Computed values

monoclinic Bi2RuO6 in C2/m
functional: r²SCAN shifted to the HSE06 gap
n(589 nm): 3.05

Sr4VMoO8 in C2/m
functional: r²SCAN+U shifted to the HSE06 gap
n(589 nm): 2.11

Li4RuIrO6 in C2
functional: r²SCAN shifted to the HSE06 gap
n(589 nm): 0.91

BaFeAsF in P4/nmm
functional: r²SCAN shifted to the HSE06 gap
ordinary index n_o at 589 nm (E ⊥ c): 3.53
c-axis refractive index at 589 nm: 2.63

monoclinic PbCo(PO4)2 in C2/m
functional: r²SCAN+U shifted to the HSE06 gap
refractive index along the b axis at 589 nm: 2.00
refractive index at 589 nm in a direction 37° from the a axis: 2.07
refractive index at 589 nm at 38° to the c axis: 2.28

monoclinic LiTi2Cl6 in C2/m
functional: r²SCAN+U+rVV10 shifted to the HSE06 gap
n(589 nm): 1.55

monoclinic KNiScS3 in P2_1/m
functional: r²SCAN shifted to the HSE06 gap
n(589 nm): 2.10

triclinic InCrF3 in P-1
functional: r²SCAN+U+rVV10 shifted to the HSE06 gap
n(589 nm): 4.56
optical birefringence at 589 nm: 7.080

KAgPO4 in Pna21
functional: r²SCAN shifted to the HSE06 gap
n(589 nm): 1.94

orthorhombic CoAlF5 in Immm
functional: r²SCAN+U shifted to the HSE06 gap
refractive index for 589 nm light polarised parallel to the a-axis: 1.45
refractive index along the b axis at 589 nm: 1.43
c-axis refractive index at 589 nm: 1.44

triclinic Ca4TaN4 in P-1
functional: r²SCAN shifted to the HSE06 gap
refractive index at 589 nm at 9° to the c axis: 2.17
refractive index at 589 nm in a direction 32° from the a axis: 2.30
index of refraction at 589 nm along a principal axis tilted 17° from b: 2.38

C36H26S4 in P-1
functional: r²SCAN+rVV10 shifted to the HSE06 gap
n(589 nm): 3.12

VSe2F5 in P-1
functional: r²SCAN+U+rVV10 shifted to the HSE06 gap
n(589 nm): 1.47

monoclinic RbCuRuCl6 in C2
functional: r²SCAN+rVV10 shifted to the HSE06 gap
n(589 nm): 0.99

monoclinic CaMoO3 in C2/c
functional: r²SCAN+U shifted to the HSE06 gap
n(589 nm): 1.69

triclinic C26H10F2N4Se2 in P-1
functional: r²SCAN+rVV10 shifted to the HSE06 gap
n(589 nm): 1.58

monoclinic CuClF4 in P2/c
functional: r²SCAN+rVV10 shifted to the HSE06 gap
n(589 nm): 0.85

Sr3NiRhO6 in R-3c
functional: r²SCAN+U shifted to the HSE06 gap
n(589 nm): 1.12

tetragonal NaFeAs in P4/nmm
functional: r²SCAN shifted to the HSE06 gap
ordinary index n_o at 589 nm (E ⊥ c): 4.76
c-axis refractive index at 589 nm: 3.21

EuCrGeO5 in Pbam
functional: r²SCAN+U shifted to the HSE06 gap
n(589 nm): 1.92

monoclinic C24H14 in P2_1/c
functional: r²SCAN+rVV10 shifted to the HSE06 gap
n(589 nm): 1.55

triclinic NaMn5S8 in P1
functional: r²SCAN shifted to the HSE06 gap
refractive index at 589 nm at 49° to the c axis: 2.37
index of refraction at 589 nm along a principal axis tilted 31° from b: 3.56
refractive index at 589 nm at 42° to the c axis: 3.77

CeMnInCl6 in P-31c
functional: r²SCAN+U+rVV10 shifted to the HSE06 gap
ordinary index n_o at 589 nm (E ⊥ c): 1.75
c-axis refractive index at 589 nm: 1.73

monoclinic AgMg2WO6 in P2_1/c
functional: r²SCAN shifted to the HSE06 gap
n(589 nm): 1.26